According to PBEsol, SnSi3C4 (space group P-43m) has a mean atomic volume of 12 A^3/atom. At the PBE level, TiPtNi2Si4 (space group Pm) shows an enthalpy of formation of -0.4 eV per atom. At the PET-OMat-S (machine-learned potential) level, Ga6N3P2As (space group P3m1) ((0001) plane strained biaxially by +2.4%) shows a strain energy per atom of 10.40 meV atom⁻¹ and an average in-plane stress (tensile positive) of 4.057 GPa. According to PBE+U, the lithium rhodium nickel oxide LiRh3Ni2O8 (space group Cm) has a largest local spin magnetic moment μ_spin of 1.790 μB.